Computed values

Zn3MgSSe3 (space group Cm), (010) slab, 4.0-Å-thick slab | HSE06 hybrid DFT | electron affinity χ 2.90 eV
ZrBrCl, neutral Br on the Cl site in a sheet, 36-atom supercell | HSE06 hybrid DFT | theoretical largest energy gap near the Fermi level 1.101 eV | theoretical highest occupied to lowest unoccupied eigenvalue gap 1.101 eV
InZnMg3Ca2 (space group P-1) | r2SCAN meta-GGA | V/N 25.7 Å³/atom
NiCu3Ba2P8 (space group P-4m2) | SOGGA | formation energy from the elements -0.56 eV atom⁻¹
WLiRbO4 (space group I-4), (100) slab, 11.5-Å-thick slab | SG4 (remark: doubtful: it includes the strain energy of another functional's geometry) | surface energy γ 0.20 J m⁻²
ZrHf2N (space group Pnna) | PET-MAD-S 1.6 (machine-learned potential) | Hill shear modulus 80.04 GPa | aggregate Young's modulus Y (VRH) 198.8 GPa | Poisson's ratio ν_H in the Hill approximation 0.242 | polycrystalline longitudinal sound velocity 4.636 km s⁻¹ | aggregate shear-wave velocity V_S 2.705 km s⁻¹ | Debye temperature from elastic constants 343.8 K
CaAuAs, (11-20) film, about 11 Å thick (on the ordered crystal's own axes), with Bi for the outermost As | r2SCAN meta-GGA | near-Fermi-level density of states (DOS, window half-width ≈ 0.2 eV) 0.274 states/eV per atom
Ta2NbN3 (space group Amm2) | MS2 (remark: doubtful: the average over energy may be far from the value at the Fermi level itself, and can even change the other way) | near-Fermi-level density of states (DOS, window half-width ≈ 0.4 eV) 0.067 states/eV per atom
GaFe5 (space group C2/m), (010) slab, 8.0-Å-thick slab | r2SCAN meta-GGA | net spin moment 2.22 μB per atom
VTi2Si2Ge (space group Cmmm) | r2SCAN meta-GGA | formation energy from the elements -0.42 eV atom⁻¹
Ga6Hf10N (space group P-31m), (11-20) slab, 7.9-Å-thick slab | MACE-MPA-0 (machine-learned potential) | surface energy γ 1.80 J m⁻²
RuTi4 (space group R-3m), (11-20) slab, 8.8-Å-thick slab | r2SCAN meta-GGA | surface energy γ 2.20 J m⁻²
IrAsTe (space group Pmn2_1) | HSE06 hybrid DFT | theoretical band gap E_g 0.63 eV
CrB-type MoB, (100) slab, 4.7-Å-thick slab | vdW-DF3-opt2 | electron work function 4.65 eV
Rh4Ru (space group R-3m), (10-11) slab, 9.2-Å-thick slab | r2SCAN+SOC | electron work function 4.79 eV
VMn2S4 (space group C2/m), (001) slab, 10.4-Å-thick slab | DFT (PBEsol) | surface energy γ 1.49 J m⁻²